Calculated properties

crystal & space group & system & functional & E_vac − E_VBM [eV] \\
\hline
orthorhombic ZnSnN2 & Pna21 & (100) surface, 8.8 Å film & DFT-r2SCAN & 5.18 \\